First-principles data

compound; symmetry; system; functional; result
SnSi₅Ge₆; Pm, monoclinic; -; PET-OMAD-S (machine-learned potential); lowest ω_opt(Γ) (< 0 if imaginary) 39.08 cm-1
Ni₃Ag₂Cu₃In₄; P3m1, trigonal; -; MACE-MPA-0 (machine-learned potential); lowest ω_opt(Γ) (< 0 if imaginary) 13.88 cm-1
SnSi2Ge3; P3m1; +0.5% uniaxial strain along [0001]; SevenNet-l3i5 (machine-learned potential); lowest ω_opt(Γ) (< 0 if imaginary) 53.06 cm-1
La₂LuScO₆; P6̄m2, hexagonal; -; SevenNet-l3i5 (machine-learned potential); lowest ω_opt(Γ) (< 0 if imaginary) 67.63 cm-1
PbCdTe₂; P3m1, trigonal; -; PET-OMAD-S (machine-learned potential); lowest ω_opt(Γ) (< 0 if imaginary) 10.63 cm-1
Ga₂BSbAs₂; P3m1, trigonal; -; PBEsol; lowest ω_opt(Γ) (< 0 if imaginary) 54.03 cm-1
Ga₃Al₃NSb₅; Pmm2, orthorhombic; -; PET-OMAD-S (machine-learned potential); lowest ω_opt(Γ) (< 0 if imaginary) -78.57 cm-1
thiogallate-type cadmium aluminum selenide; -; under biaxial strain of +2.4% in the (001) plane; PBEsol; "lowest ω_opt(Γ) (< 0 if imaginary) 63.76 cm-1; mean electronic dielectric constant ε_∞ 6.440; polarization-averaged long-wavelength refractive index 2.538"
Y₂SbTe₂S; P3̄m1, trigonal; -; MACE-MPA-0 (machine-learned potential); lowest ω_opt(Γ) (< 0 if imaginary) -26.51 cm-1
Cs2ClI; R-3m; -; RPBE; lowest ω_opt(Γ) (< 0 if imaginary) 33.36 cm-1
NbWTaSi6; Fmm2; -; MACE-MPA-0 (machine-learned potential); lowest ω_opt(Γ) (< 0 if imaginary) 117.7 cm-1
NiAgSn₈; C222, orthorhombic; -; SevenNet-l3i5 (machine-learned potential); lowest ω_opt(Γ) (< 0 if imaginary) 25.38 cm-1
Th2Sn; I4/mcm; on the lattice of Th2Ge; PBEsol; lowest ω_opt(Γ) (< 0 if imaginary) 74.52 cm-1
NbMoCN; P3m1, trigonal; -; PBE; lowest ω_opt(Γ) (< 0 if imaginary) 193.7 cm-1
antifluorite rubidium selenide; -; -; r²SCAN; lowest ω_opt(Γ) (< 0 if imaginary) 76.64 cm-1
rutile tin dioxide; P4₂/mnm, tetragonal; under biaxial strain of +1.5% in the (110) plane; LDA; lowest ω_opt(Γ) (< 0 if imaginary) 67.01 cm-1
Hf₃ZrMo₈; R3m, rhombohedral; -; PET-OMAD-S (machine-learned potential); lowest ω_opt(Γ) (< 0 if imaginary) 77.99 cm-1
Mo₃SiC₄; P4̄3m, cubic; -; SevenNet-l3i5 (machine-learned potential); lowest ω_opt(Γ) (< 0 if imaginary) 92.60 cm-1
Au₄Cu₂Pd₃Sn₃; P3m1, trigonal; -; MACE-MPA-0 (machine-learned potential); lowest ω_opt(Γ) (< 0 if imaginary) 26.37 cm-1
ZrSSe; P3m1, trigonal; uniaxially strained by -2.4% along [112̄0]; optB88-vdW; lowest ω_opt(Γ) (< 0 if imaginary) 108.4 cm-1
MgAl₂ZrO₆; P4/mmm, tetragonal; -; SCAN; lowest ω_opt(Γ) (< 0 if imaginary) -243.7 cm-1
MgZn₅S₃Se₃; P3m1, trigonal; -; SevenNet-0 (machine-learned potential); lowest ω_opt(Γ) (< 0 if imaginary) 33.03 cm-1
AlSc₂N₃; Immm, orthorhombic; -; PET-OMat-S (machine-learned potential); lowest ω_opt(Γ) (< 0 if imaginary) 24.64 cm-1
Y₃Sc₃InN₇; R3m, rhombohedral; -; PET-OMat-S (machine-learned potential); lowest ω_opt(Γ) (< 0 if imaginary) 63.29 cm-1
molybdenum diselenide; -; 2D sheet, in-plane ε_xx = ε_yy = -0.5%; revPBE; lowest ω_opt(Γ) (< 0 if imaginary) 155.0 cm-1
MgNiTi₂O₆; R3, rhombohedral; -; rigid-ion Morse (force field); lowest ω_opt(Γ) (< 0 if imaginary) 180.6 cm-1
calcite-type ScBO3; R-3c; on the lattice of InBO3; r²SCAN; lowest ω_opt(Γ) (< 0 if imaginary) 201.7 cm-1
BiBr3; -; sheet; PET-OMat-S (machine-learned potential); lowest ω_opt(Γ) (< 0 if imaginary) 29.18 cm-1
AgCuO; Cmme, orthorhombic; under 5 GPa pressure; PET-OMAD-S (machine-learned potential); lowest ω_opt(Γ) (< 0 if imaginary) 27.32 cm-1
HfSiC₂; P6₃mc, hexagonal; -; PET-OMat-S+D3(BJ) (machine-learned potential); lowest ω_opt(Γ) (< 0 if imaginary) 33.62 cm-1
CoCu; P4/nmm; -; PBE; lowest ω_opt(Γ) (< 0 if imaginary) 135.6 cm-1
Cd₂Zn₂Se₃Te; Pmm2, orthorhombic; sheared by +3.6% between the [001] and [010] axes; Stillinger-Weber (force field); lowest ω_opt(Γ) (< 0 if imaginary) 64.87 cm-1